r²SCAN run on orthorhombic Au3Zr (No. 59), -1.5% biaxial strain in the (010) plane finished: maximum distance from Au to its first-shell neighbors = 3.187 Å, perpendicular strain ε⊥ along the (010) normal = 2.144 %